Tris(acetylacetonato)iridium adsorbed on a full inhibitor layer of (dimethylamino)trimethylsilane (bound by SiMe3(NMe2) + H* → SiC3H9* + C2H7N; 2.8 per nm²), less one molecule per cell, on OH-terminated amorphous SiO$_{2}$ (4.1 OH nm⁻²) (1.45 nm² of surface per supercell) was studied in r2SCAN+rVV10 (remark: not checked against measurements; one patch of a glass that a learned potential made; the slab has a lower form), where its adsorption energy of the intact molecule, negative when bound equals -0.80 eV.